Q: What does PBEsol give for Fe2Mo (P63/mmc, hexagonal) (remark: doubtful)?
A: The N(E) within ~0.4 eV of EF is 1.220 states/eV per atom, the spin polarization near EF is 9.69 % and the maximum atom-resolved spin moment is 1.170 μ_B.

Q: What does r2SCAN give for ZrTi3Si3Ge (Pm)?
A: The shortest Zr–neighbor distance in the first coordination shell is 2.634 Å and the longest Zr bond length in the first coordination shell is 2.944 Å.

Q: What does PBE give for ZrZn2In (P4/mmm, tetragonal)?
A: The B0 is 90 GPa.

Q: What does PBE+U give for ScNi2O4 (P-1, triclinic)?
A: The maximum atom-resolved spin moment is 1.140 μ_B.